Computed values

According to DFT-LDA, NiCu (C2/m, #12) (under uniaxial strain of +2.4% in the [010] direction, other dimensions fixed) has a mean Fermi velocity of 2.319 10⁵ m/s, an energy relative to the unstrained cell of 5.935 meV/atom and a uniaxial stress, positive in tension of 7.579 GPa.
According to PBE+D3(BJ), CuGaO2 (I4mm) (at 8 GPa) has a mean Fermi velocity of 5.213 10⁵ m/s.
At the DFT (PBE) level, Li₂PtZn (P4/mmm, #123) (remark: doubtful) shows a mean Fermi velocity of 5.019 10⁵ m/s.
According to r2SCAN meta-GGA, GdZn₂ (P6/mmm, #191) (at a pressure of 3 GPa) has a mean Fermi velocity of 4.738 10⁵ m/s, a spin polarisation near the Fermi level of 14.67 % and a largest spin moment on one atom of 6.962 μB.
At the DFT (PBEsol) level, Ag₃Sb (P6̄m2, #187) (remark: doubtful) shows a mean Fermi velocity of 9.806 10⁵ m/s.
At the optB88-vdW level, In2NAs (R3m) (+1.5% biaxial strain in the (11-20) plane) (remark: doubtful) shows a mean Fermi velocity of 3.496 10⁵ m/s.
At the DFT (PBEsol) level, HfTiSi2 (Cmmm) (at 5 GPa) (remark: doubtful) shows a mean Fermi velocity of 4.344 10⁵ m/s.
At the DFT (PBEsol) level, L12 Ni₃Pt (Pm3̄m, #221) (remark: doubtful) shows a mean Fermi velocity of 2.354 10⁵ m/s.
At the PW91 level, LuIn3 (Pm-3m) shows a mean Fermi velocity of 7.895 10⁵ m/s.
At the MS2 level, CoAl (P6₃/mmc, #194) (remark: doubtful) shows a mean Fermi velocity of 4.055 10⁵ m/s.
According to r2SCAN+SOC, ordered TiSe₀.₅S₀.₅ (Imm2, #44) (biaxially strained by +1.5% in the (100) plane, cell otherwise fixed) has a mean Fermi velocity of 2.283 10⁵ m/s.
At the DFT (PBE) level, EuSrSeTe (R3m, #160) (-4.5% uniaxial strain parallel to [0001]) shows a mean Fermi velocity of 1.264 10⁵ m/s, a largest spin moment on one atom of 6.609 μB, an energy relative to the unstrained cell of 10.03 meV/atom and a uniaxial stress, positive in tension of -2.008 GPa.
According to DFT (PBE), L12 Pt3Zn (Pm-3m) (remark: doubtful) has a mean Fermi velocity of 3.786 10⁵ m/s.
At the DFT-LDA level, ZrN (P63/mmc) (+0.75% uniaxial strain along [11-20]) (remark: doubtful) shows a mean Fermi velocity of 4.755 10⁵ m/s.
According to RPBE, LaIn3 (Pm-3m) (remark: doubtful) has a mean Fermi velocity of 5.948 10⁵ m/s.
In the lab, Ag (Fm-3m) shows a shear modulus of 27 GPa (approximate), a Young's modulus of 82.7 GPa (fcc), a C11 of 122 GPa (cubic, 298 K), a C12 of 91.5 GPa (single crystal, 293 K, ultrasonic) and a C44 of 46 GPa (cubic, single crystal, 298 K). At the RPBE level, Ag shows a mean Fermi velocity of 14.07 10⁵ m/s, a shear modulus (Hill average) of 26.63 GPa, a Young's modulus (Hill average) of 72.39 GPa, an elastic constant C11 of 103.9 GPa, an elastic constant C12 of 76.61 GPa and an elastic constant C44 of 41.60 GPa.
According to DFT-LDA, niccolite (NiAs) (at a pressure of 5 GPa) (remark: doubtful) has a mean Fermi velocity of 5.744 10⁵ m/s.
At the DFT (PBEsol) level, L12 Fe₃Ni (remark: doubtful) shows a mean Fermi velocity of 2.554 10⁵ m/s.
According to DFT (PBEsol), Mg₂PdZn (P4/mmm, #123) (remark: doubtful) has a mean Fermi velocity of 9.668 10⁵ m/s.
At the DFT (PBEsol) level, Pt₂CuAl (P4/mmm, #123) (under uniaxial strain of +3.6% in the [001] direction, other dimensions fixed) (remark: doubtful) shows a mean Fermi velocity of 5.396 10⁵ m/s.
According to r2SCAN meta-GGA, Se (C2/m) has a mean Fermi velocity of 5.967 10⁵ m/s.
According to DFT (PBEsol), EuAu₂Sn (Fm3̄m, #225) (biaxially strained by -2.4% in the (110) plane) has a mean Fermi velocity of 3.170 10⁵ m/s, a largest spin moment on one atom of 6.589 μB, an energy relative to the unstrained cell of 8.697 meV/atom and a mean in-plane stress, positive in tension of -2.874 GPa.
At the rSCAN level, B2 IrAl (Pm-3m) shows a mean Fermi velocity of 5.026 10⁵ m/s.
According to WC, Co₂CuAl (Pmmm, #47) (same cell size and shape as Ta₂CuAl) (remark: doubtful) has a mean Fermi velocity of 2.476 10⁵ m/s.
At the PW91 level, NaSn₃ (Pm3̄m, #221) (-2.4% uniaxial strain parallel to [001]) (remark: doubtful) shows a mean Fermi velocity of 7.053 10⁵ m/s.
According to DFT (PBE), InSbNAs (P3m1) (on the lattice of InGaNAs) (remark: doubtful) has a mean Fermi velocity of 5.343 10⁵ m/s.
Experimentally, FeCl2 (CdCl2 type, R-3m) has an ordered moment of 4.5 μB (for Fe, extrapolated to 0 K). At the DFT (PBEsol) level, FeCl2 (Fm-3m) (remark: not the ground state) shows a mean Fermi velocity of 0.479 10⁵ m/s, a spin polarisation near the Fermi level of -100 % and a largest spin moment on one atom of 3.417 μB.
According to r2SCAN meta-GGA, YC2 (P6/mmm) (remark: doubtful) has a mean Fermi velocity of 6.940 10⁵ m/s.
According to AM05, L12 AuAg₃ has a mean Fermi velocity of 10.77 10⁵ m/s.
According to DFT (PBEsol), TiCo2Be (Fm-3m) has a mean Fermi velocity of 3.186 10⁵ m/s.
According to r2SCAN meta-GGA, SnTiO₂ (R3̄m, #166) has a mean Fermi velocity of 4.472 10⁵ m/s.
Measurements on Sb (A7, R-3m) at ambient pressure find a shear modulus of 20.7 GPa. Measurements on Sb (R-3m) at ambient pressure find a Young's modulus of 77.9 GPa (298 K). At the PBE+D3(BJ) level, simple cubic Sb (at a pressure of 1 GPa) shows a mean Fermi velocity of 16.28 10⁵ m/s, a shear modulus (Hill average) of 26.57 GPa, a Young's modulus (Hill average) of 70.63 GPa, an elastic constant C11 of 171.6 GPa, an elastic constant C12 of 17.48 GPa and an elastic constant C44 of 10.49 GPa.